{"formula": "amorphous InGaZnO₄ with a low mass density of 5.53 g cm⁻³", "case": "In atom (bonded to 6 O at 2.11 to 2.34 Å), defect-free, quenched sample 5", "xc": "HSE06 on r2SCAN geometries", "remark": "such values missed their lab check, which had only other elements; a learned potential made the glass", "C_Q(¹¹⁵In) [MHz]": 182}